First-principles data

FeGa₃Ni₂ in P4/mmm by r2SCAN meta-GGA -> maximum sphere-projected spin moment 2.58 Bohr magnetons
CuIrNi₂Sc₄ in R3̄m by r2SCAN meta-GGA -> N(EF) with SOC 0.57 per eV per atom, atomization energy per atom with SOC 5.03 eV atom⁻¹
CuGaLa₂ in Pmmn by r2SCAN meta-GGA -> electron occupation of the 4s subshell per gallium atom 1.2, barycentre of the filled part of the Ga 4s band referenced to the Fermi energy -6.10 eV, electron occupation of the 4p subshell per gallium atom 2.2, barycentre of the filled part of the Ga 4p band referenced to the Fermi energy -1.57 eV
Fe₂O₉PtSr₃ in P3̄m1 by r2SCAN+U -> unscreened Drude ħω_p 1.94 eV, lowest bare plasma energy over all polarisations 1.43 eV, solar absorptance of an opaque sample 70 %, visible light transmission (VLT) through a 10 nm film 62 %, average interband ε₂ between 800 and 2500 nm 9.1
BrLiO₂Te in P2₁/m by r2SCAN+rVV10 -> electron occupation of the 5s subshell per tellurium atom 1.5, occupied Te 5s band centre relative to the VBM -9.14 eV, electron occupation of the 5p subshell per tellurium atom 1.9, occupied Te 5p band centre relative to the VBM -5.06 eV, electron occupation of the 4p subshell per bromine atom 5.5, occupied Br 4p band centre relative to the VBM -1.55 eV
Ca₂PdSb in P2₁/m by r2SCAN+rVV10 -> unscreened plasma frequency 2.19 eV, RMS Fermi velocity 2.99 ×10⁵ m/s, ρ0 × λ 33.4 ×10⁻¹⁶ Ω m², smallest intraband plasma frequency 1.48 eV, Drude plasma energy (maximum over directions) 2.57 eV, resistivity × MFP along the best axis 26.7 ×10⁻¹⁶ Ω m²
As₂Ba₃Na₃P in P6̄2m by r2SCAN+rVV10 -> principal component of the electric field gradient at the sodium site -0.50 ×10²¹ V/m², asymmetry parameter η of the Na EFG tensor 0.54, magnitude of the Na quadrupole coupling constant 1.26 MHz, highest pure quadrupole resonance frequency of sodium 0.657 MHz, principal component of the electric field gradient at the barium site 10.5 ×10²¹ V/m², asymmetry parameter η of the Ba EFG tensor 0.03
AgF₆Fr₂Ni in I4/mmm by r2SCAN+U -> NV (300 K) 6.8e+19 cm^-3, ΔE to next VB (same spin) 0.52 eV, depth of the opposite-spin valence-band top below the VBM 0.25 eV
NaCePdSe3 in P21/m by r2SCAN+rVV10 -> principal component of the electric field gradient at the sodium site 0.34 ×10²¹ V/m², asymmetry parameter η of the Na EFG tensor 0.24, magnitude of the Na quadrupole coupling constant 0.845 MHz, highest pure quadrupole resonance frequency of sodium 0.426 MHz
CdCl₈Ge₂Pb in P1̄ by r2SCAN+rVV10 -> electron occupation of the 6s subshell per lead atom 2.0, occupied Pb 6s band centre relative to the VBM -6.31 eV, electron occupation of the 6p subshell per lead atom 1.2, electron occupation of the 4d subshell per cadmium atom 10, occupied Cd 4d band centre relative to the VBM -7.44 eV, electron occupation of the 4s subshell per germanium atom 1.9
B₁₂CaMg in P4/mmm by r2SCAN meta-GGA -> magnitude of the Mg quadrupole coupling constant 0.104 MHz, highest pure quadrupole resonance frequency of magnesium 0.031 MHz
MgSeO3 in Pnma by r2SCAN meta-GGA -> elastic constant C44 87.0 GPa, elastic constant C55 59.8 GPa, elastic constant C66 57.3 GPa
Ag₄Au₄Mg in I4/mmm by r2SCAN meta-GGA -> atomic volume 17.4 A^3/atom
CaCu₃Ga₄ in P4/mmm by r2SCAN meta-GGA -> real part of the dielectric function at 633 nm -13, imaginary dielectric function ε2(633 nm) 16
GaPtV₂ in P4/mmm by r2SCAN meta-GGA -> logarithmic volume derivative of the magnetic moment 2.16, modulus of hydrostatic compression 165 GPa
BiPtY₄ in P2₁/m by r2SCAN meta-GGA -> electron occupation of the 6p subshell per bismuth atom 3.9, barycentre of the filled part of the Bi 6p band referenced to the Fermi energy -2.85 eV
CuMgZn₁₁ in C2/m by r2SCAN meta-GGA -> elastic constant C46 -2.0 GPa
AmP₃Zn₃ in Cmcm by r2SCAN meta-GGA -> partial DOS of Am 6d states at EF per eV and Am atom 0.12, partial DOS of Am 5f states at EF per eV and Am atom 1.45, partial DOS of Zn 3d states at EF per eV and Zn atom 0.014, partial DOS of P 3p states at EF per eV and P atom 0.32
Fe₂NbPt₉ in P4/mmm by r2SCAN meta-GGA -> shear modulus 101 GPa, tensile modulus 268 GPa, Poisson's coefficient ν 0.32, crystallographic density Dx 18.1 g/cm³, modulus of hydrostatic compression 253 GPa, universal anisotropy index (5G_V/GR + KV/KR − 6) 0.35
Mo₂RuSe₄ in P1̄ by r2SCAN shifted to the HSE06 gap -> calculated E_onset − Eg 0.01 eV, photon energy hν at the 10 per micron onset of direct absorption 1.43 eV, α_direct at λ = 589 nm 28 per μm, ideal solar cell efficiency η (thickness L = 0.5 μm, direct absorption) 29.7 %
Cs₂S₃Ti in Cmcm by r2SCAN+rVV10 -> electron occupation of the 5p subshell per cesium atom 6.0, occupied Cs 5p band centre relative to the VBM -8.03 eV, electron occupation of the 3d subshell per titanium atom 2.6, electron occupation of the 3p subshell per sulfur atom 4.9, occupied S 3p band centre relative to the VBM -1.77 eV
SrCu2S2 in I41/amd by r2SCAN shifted to the HSE06 gap -> photon energy hν at the 1 per micron onset of direct absorption 3.08 eV, calculated E_onset − Eg 0.01 eV, photon energy hν at the 10 per micron onset of direct absorption 3.36 eV, α_direct at λ = 589 nm 0.00 per μm, ideal solar cell efficiency η (thickness L = 0.5 μm, direct absorption) 3.6 %
KZn(HPO₄)(H₂PO₄)·H₂O in P1̄ by r2SCAN meta-GGA -> energy above the convex hull 0.0 meV atom⁻¹, energy of cohesion 4.38 eV atom⁻¹, crystallographic density Dx 2.59 g/cm³
ordered Cs₁.₅K₀.₅O₃ in R3̄c by r2SCAN meta-GGA -> O–O nearest-neighbor distance 1.38 angstrom, distance between the nearest potassium and oxygen atoms 2.79 angstrom, distance between the nearest cesium and oxygen atoms 2.88 angstrom
Ag₄Ba₃Zn₄ in Immm by r2SCAN meta-GGA -> partial DOS of Ba 5d states at EF per eV and Ba atom 0.90, partial DOS of Ag 4d states at EF per eV and Ag atom 0.030, partial DOS of Zn 3d states at EF per eV and Zn atom 0.005
N₃PrW in R3c by r2SCAN meta-GGA -> enthalpy of formation -1.14 eV atom⁻¹
BCr₅Si₃ in P6₃/mcm by r2SCAN meta-GGA -> μ_0M_s 0.61 T, spin polarisation at the Fermi level 0.0 %
Ag₃Sb₄ScSr₂ in P4̄m2 by r2SCAN+rVV10 -> average interband ε₂ between 800 and 2500 nm 6.0
BaIr₄Se₈ in C2/m by r2SCAN meta-GGA -> enthalpy of formation -0.71 eV atom⁻¹
O₆SrV₂ in Pnma by r2SCAN meta-GGA -> conduction-band density-of-states effective mass 15 mₑ, conduction band effective density of states Nc at 300 K 1.4e+21 cm^-3, energy separation to the next conduction band 0.00 eV, effective mass of a hole (m*h) 9.1 mₑ, valence-band density-of-states effective mass 13 mₑ, NV (300 K) 1.2e+21 cm^-3
Ag₂La₂Pd in Amm2 by r2SCAN meta-GGA -> reflectance dip wavelength 450 nm, R at the reflectance dip 39 %
C₇H₇NO₆Sr in P1̄ by r2SCAN+rVV10 -> principal component of the electric field gradient at the strontium site -3.07 ×10²¹ V/m², asymmetry parameter η of the Sr EFG tensor 0.68, magnitude of the Sr quadrupole coupling constant 22.6 MHz, highest pure quadrupole resonance frequency of strontium 3.63 MHz, principal component of the electric field gradient at the nitrogen site -9.16 ×10²¹ V/m², asymmetry parameter η of the N EFG tensor 0.27